First-principles data

Formula; Space group; Case; Theory; Remark; E_surf [J/m²]
α-quartz BeF₂; -; (011̄2) face; r2SCAN+rVV10; -; 0.92
Ba-Ni-Cd compound BaNi₂Cd; Pmma; (001) face; DFT (r2SCAN); -; 0.33
HfTiN₂ (hafnium titanium nitride); R3̄m; (101̄4) face; DFT (r2SCAN); -; 1.56
Ni₃Si₄ (nickel silicide); R3̄m; (101̄1) face, spin-paired calculation; DFT (r2SCAN); -; 1.55
Gd-Pd-Al compound GdPd₂Al₃; P6/mmm; (101̄0) face; DFT (r2SCAN); -; 1.46
PbHfO₃ (lead hafnium oxide); I4/m; (110) face; DFT (r2SCAN); -; 0.31
Tc-Ir compound TcIr; P6̄m2; (202̄1) face; DFT (r2SCAN); -; 3.27
MgZr₂N (magnesium zirconium nitride); R3̄m; (101̄4) face; DFT (r2SCAN); -; 1.41
La2IrPd3Ge4; P4mm; (201) surface; DFT (r2SCAN); -; 1.24
Ti2Si; I4/mcm; (211) surface; DFT (r2SCAN); -; 2.30
Zr-Ni-Al compound Zr₂NiAl₃; R3̄m; (202̄5) face; r2SCAN+rVV10; -; 2.28
Cd4MnTe5; I-4; (121) surface; r2SCAN+rVV10; -; 0.51
CuCd₂InSe₄ (copper cadmium indium selenide); Cm; (010) face; r2SCAN+rVV10; -; 0.46
La-Sc-Al compound LaScAl₄; R3̄m; (112̄6) face; r2SCAN+rVV10; -; 1.39
Ca3Pd4As4; Immm; (100) surface; DFT (r2SCAN); -; 0.88
CaLa₂PtO₆ (calcium lanthanum platinum oxide); P2₁/c; (101̄) face; r2SCAN+rVV10; -; 1.58
Zn₂Cd₃TeSe₄; Imm2; (152) face; DFT (r2SCAN); -; 0.32
Zr₅RuSb₂ (zirconium ruthenium antimonide); Pbcn; (110) face; DFT-PBEsol; perhaps lowered by a distortion; 1.36
AuInSe2; I-42m; (001) surface; r2SCAN+rVV10; -; 0.20
NaCl-type RbBr; -; (311) face; DFT (r2SCAN); -; 0.23
Cs-Hg-Bi compound CsHg₂Bi; Pnma; (001) face; DFT (r2SCAN); -; 0.17
OsSe₂ (osmium selenide); Pnnm; (100) face; DFT (r2SCAN); -; 1.41
TiCrAs₂ (titanium chromium arsenide); P3̄m1; (202̄1) face; DFT (r2SCAN); -; 1.35
LiNbO3-type MgGeO₃; -; (101̄4) face; DFT (r2SCAN); may be polar; 1.58